Formula & System & Theory & Remark & Log10 of the rate of crossing the barrier in s⁻¹ (from the gas at 1 Torr, per free site, 100 °C) & Log10 of the rate of crossing the barrier in s⁻¹ (from the gas at 1 Torr, per free site, 200 °C) & Log10 of the rate of crossing the barrier in s⁻¹ (from the gas at 1 Torr, per free site, 300 °C) & Log10 of the rate of crossing the barrier in s⁻¹ (from the gas at 1 Torr, per free site, 400 °C) & Log10 of the rate constant of crossing the barrier in s⁻¹ (from the adsorbed state, 100 °C) & Log10 of the rate constant of crossing the barrier in s⁻¹ (from the adsorbed state, 200 °C) \\
\hline
low-cristobalite SiO2(101) carrying 4.9 single (Q³) SiOH groups per 100 Å² & reaction Y-O-H* + ZnEt2 → Y-O-ZnEt* + C2H6 (next cycle's ligand exchange; following O-H* + YCp3 → O-Y(C5H5)2* + CpH and then O-Y(C5H5)2* + H2O → O-Y(C5H5)(OH)* + CpH and then O-Y(C5H5)(OH)* + H2O → O-Y(OH)2* + CpH; the grafted Y is bonded to three O and one OH of the surface), calculated in a cell of 1.63 square nanometers & transition-state theory on rev-vdW-DF2//r2SCAN+rVV10 & r2SCAN+rVV10 missed its lab check on barriers; a surface group had already gained or lost an atom, unlike in the equation; the reference surface relaxed to a lower form; the starting fragment isn't quite the equation's & -4.7 & -3.7 & -2.9 & -2.4 & -1.7 & 1.5 \\